formula; space group; theory; density of states within about 0.2 eV of the Fermi level [states/eV per atom]
hexagonal zirconium digermanide (ZrGe2); #180; r2SCAN+SOC; 0.389
tetragonal yttrium hafnium nitride Y2HfN3; #139; revTPSS; 0.180